First-principles data

When a Re atom occupying a Si lattice site (ReSi) in 4H-SiC (P63mc) (2b site, CN = 4 (C), d_avg = 1.89 Å) is calculated with r²SCAN, the minimum Re–C interatomic distance in charge state 0 is 1.99 Å, the off-center distance of the Re dopant, charge state 0 is 0.06 Å, the minimum Re–C interatomic distance in charge state -1 is 2.02 Å and the off-center distance of the Re dopant, charge state -1 is 0.08 Å.